Computed values

Task: estimate the r2SCAN+rVV10 result for a shorted capacitor of polar (Pca21) Hf0.5Zr0.5O2 (001) between Mo(110) electrodes (8 cation planes thick, ordered alloy, bcc Mo strained to fit the film, abrupt single-domain model, polarization counted from cubic fluorite, with Nb in place of the metal of the electrode's first plane at its top interface, polarized away from the top interface, at the interface that the polarization points away from) (remark: not checked against measurements).
Answer: areal density of O(film)–Nb(electrode) contacts 22.7 per nm², shortest O(film)–Nb(electrode) distance 2.11 Å, ⟨d⟩ of O(film)–Nb(electrode) contacts 2.24 Å, areal density of Zr(film)–Nb(electrode) contacts 15.1 per nm², shortest Zr(film)–Nb(electrode) distance 3.00 Å and ⟨d⟩ of Zr(film)–Nb(electrode) contacts 3.61 Å

Task: estimate the r2SCAN+rVV10 result for a short-circuited thin-film capacitor of (001)-oriented P4mm PbTiO3 contacted by the NbO2 planes of two SrNbO3(001) electrodes (17 cation planes thick, ending in PbO, cubic perovskite SrNbO3 strained to fit the film, started as one domain, polarity named as it started, at the interface that the polarization points away from) (remark: not checked against measurements; the film split into two opposed domains, so its polarization and field are only means; the relaxation didn't fully converge).
Answer: areal density of O(film)–Nb(electrode) contacts 6.6 per nm², shortest O(film)–Nb(electrode) distance 1.87 Å, ⟨d⟩ of O(film)–Nb(electrode) contacts 1.87 Å, areal density of Pb(film)–Nb(electrode) contacts 26.6 per nm², shortest Pb(film)–Nb(electrode) distance 3.69 Å and ⟨d⟩ of Pb(film)–Nb(electrode) contacts 3.69 Å